crystal & symmetry & functional & smallest separation between any arsenic atom and another atom [angstrom] \\
\hline
As & C2/m & PBE+D3(BJ) & 2.688 \\